Formula	Symmetry	Case	Functional	Result
Ti<sub>2</sub>AlN	#194	vanadium substitutional on titanium	r2SCAN meta-GGA	Bader charge on V 0.93 e; V site moment, m(V) 0 μB; defect relaxation volume -3.7 Å3; shortest vanadium-nitrogen distance 2.05 Å
TaB<sub>2</sub>	#191	vanadium diffusion via vacancies, on Ta's site, paired with a vacancy of Ta	r2SCAN meta-GGA	Q<sub>Bader</sub>(V), lowest-energy state 1.26 e; V magnetic moment in the lowest-energy configuration 1.20 μB; relaxation volume Ω<sub>rel</sub> of the lowest-energy state -7.0 Å3; minimum V-B distance in the ground state 2.40 Å; minimum V-Ta distance in the ground state 3.09 Å
isolated V atom on free-standing monolayer octahedral (1T) PtSe<sub>2</sub> with one Pt site vacant	-	where it lands from above	r2SCAN+rVV10	Bader charge on the V atom 1.10 e; Hirshfeld spin moment of V 2.84 μB; total magnetisation 3 μB; distance of closest approach between V and Se atoms 2.42 Å; distance of closest approach between V and Pt atoms 2.78 Å
IrSi	Pnma	V on Ir's site	r2SCAN meta-GGA	Bader charge on V 1.13 e; V site moment, m(V) 1.16 μB; defect relaxation volume 0.3 Å3; shortest vanadium-silicon distance 2.50 Å; shortest vanadium-iridium distance 2.74 Å
Ti<sub>2</sub>CN	#141	vanadium diffusing interstitially, an ordered alloy	r2SCAN meta-GGA	Bader charge on V at the saddle point 1.08 e; μ(V) at the transition state 0 μB; saddle-point relaxation volume 20.5 Å3; minimum V-N distance at the transition state 1.79 Å; minimum V-C distance at the transition state 1.89 Å; minimum V-Ti distance at the transition state 2.09 Å